| Formula | Space group | Case | Functional | Remark | Result |
|---|---|---|---|---|---|
| MgScZr | P4/nmm | (1 0 0) face, 8.0-Å-thick slab | r2SCAN+rVV10 | - | density of states within about 0.2 eV of the Fermi energy 1.228 states/eV per atom |
| BaFeRhAs₂ | I4̄m2 | (1 0 0) face, 6.0-Å-thick slab | HSE06 hybrid DFT | - | density of states within about 0.2 eV of the Fermi energy 0.229 states/eV per atom; spin polarisation near the Fermi level 25.66 %; largest atomic spin magnetic moment 3.072 Bohr magnetons |
| TaW₂ | C2/m | (0 0 1) face, 18.2-Å-thick slab | N12 | - | density of states within about 0.2 eV of the Fermi energy 0.616 states/eV per atom |
| WInO₄ | Cmmm | (0 1 0) face, 7.0-Å-thick slab | r2SCAN meta-GGA | - | density of states within about 0.2 eV of the Fermi energy 0.648 states/eV per atom |
| NiAuSnSb | P3m1 | (112̄0) face, 6.2-Å-thick slab | HISS+SOC | - | density of states within about 0.2 eV of the Fermi energy 0.442 states/eV per atom |
| Ca₃Mg₂In₂ | - | film with its surfaces parallel to the (001) planes, thickness ≈ 10 Å, indices referred to the ordered cell, Sr substituted for the outermost Ca | HSEsol | - | density of states within about 0.2 eV of the Fermi energy 0.499 states/eV per atom |
| Sc₆Te₂Se | C2/m | (0 1 0) face, 7.6-Å-thick slab | r2SCAN+SOC | - | density of states within about 0.2 eV of the Fermi energy 0.999 states/eV per atom |
| In₆Ga₂Bi | C2/m | - | r2SCAN meta-GGA | doubtful | density of states within about 0.2 eV of the Fermi energy 0.413 states/eV per atom |